First-principles data

wurtzite zinc(II) oxide (#186), F dopant on an O site neighboring a N dopant on an O site, charge +1, spin 1/2, about Cs symmetry, nucleus: Zn with 3 O at 1.95 to 1.97 Å and 1 N at 2.03 Å, 2.03 Å from the atom with the most spin, mean of 2 alike
functional: r2SCAN on HSE06 geometries
remark: the isotropic part lacks core polarization
a_iso(⁶⁷Zn): -10.0 MHz
axial component (A∥ − A_iso)/2 of the ⁶⁷Zn hyperfine tensor: 8.15 MHz

monoclinic IGZO (#10), Si dopant on a Ga site neighboring a Zn-on-Ga antisite defect, Ga and Zn ordered in rows, charge +1, spin 1/2, about C1 symmetry, nucleus: Zn with 4 O at 1.94 to 1.99 Å, 2.5 Å from the atom with the most spin
functional: PBEsol on HSE06 geometries
remark: the isotropic part lacks core polarization
a_iso(⁶⁷Zn): -13.2 MHz
axial component (A∥ − A_iso)/2 of the ⁶⁷Zn hyperfine tensor: 4.72 MHz